compound & symmetry & case & functional & remark & Ca displacement from the ideal lattice site [Å] \\
\hline
4H-SiC & P63mc & Ca on C's site, 4H polytype, hexagonal (h) C site, charge -1, 1 unpaired electron, Ca relaxed off the site & r2SCAN & its structure depends on the supercell's size & 0.86 \\
wurtzite GaN & P63mc & Ca on Ga's site, charge -1 & r2SCAN & - & 0.04 \\
magnesia (MgO) & - & Ca_Mg, neutral & r2SCAN & - & 0.00 \\